{"formula": "Hf(MeCp)2Me(OMe) adsorbed on Si(100)-(2×1), with one Cl on each dimer atom", "case": "coverage 0.42 per nm², intact", "xc": "HSE06-D3//r2SCAN+rVV10", "remark": "not checked against measurements; at best metastable, as a reacted form is lower in r2SCAN+rVV10", "ΔE_ads (negative means binding) [eV]": -0.66}
{"formula": "(001)-(2×1) surface of Si₀.₇₅Ge₀.₂₅ strained to silicon (−1.0%), hydrogen-terminated away from the reaction site", "case": "reaction Ge2H6(g) → GeH3* + GeH3* (dissociative adsorption) at the two atoms of one dimer (bare Ge and bare Ge), lateral cell area of 2.36 nm²", "xc": "r2SCAN+rVV10", "remark": "this method missed its lab check on barriers; one random arrangement of the alloy", "energy barrier measured from the adsorbed state [eV]": 0.88, "ΔE‡ measured from the infinitely separated reactants [eV]": 0.36, "ΔE‡_overall, largest rise from any state to a subsequent one [eV]": 0.88}
{"formula": "clean Cu(100)", "case": "reaction Hf(NEtMe)4 → C12H31HfN4* + H* (by C-H scission; Hf(NEtMe)4 = tetrakis(ethylmethylamido)hafnium), at a gas pressure of 10 Pa, in a 1.01 nm² simulation cell", "xc": "transition-state theory on r2SCAN+rVV10", "remark": "this method missed its lab check on sticking probabilities; assumes that the H is carried off; crowded by its periodic images; with estimated vibrations", "base-10 logarithm of the per-site net rate in s⁻¹ at 150 °C, assuming no competing reactions": 1.4, "base-10 logarithm of the per-site net rate in s⁻¹ at 250 °C, assuming no competing reactions": 3.4, "base-10 logarithm of the per-site net rate in s⁻¹ at 350 °C, assuming no competing reactions": 3.5, "base-10 logarithm of the per-site net rate in s⁻¹ at 450 °C, assuming no competing reactions": 2.3}
{"formula": "a-In–Ga–Zn–O with cation ratio In:Ga:Zn = 4:1:1", "case": "O atom (neighbours Ga at 1.94 Å (which has 5 O), Zn at 2.05 Å (4 O), In at 2.21 Å (5 O), In at 2.23 Å (6 O); 2.57 Å from the defect) at an O vacancy (charge +2; the missing O was bonded to 3 In and 1 Zn; nearest metals Zn at 2.1 Å, In at 2.4 Å, In at 2.7 Å, In at 2.8 Å and Ga at 3.2 Å), broadening of 1 eV, energy axis shifted so the ZnO peak matches experiment", "xc": "r2SCAN with a full core hole", "remark": "not checked against measurements; a learned potential made the glass; includes a lasting rearrangement of the glass", "O K-edge XAS peak cross-section (1st of 2 peaks) [Mb]": 1.08, "O K-edge XAS intensity at the top of peak 2 of 2 (as a cross section) [Mb]": 0.82}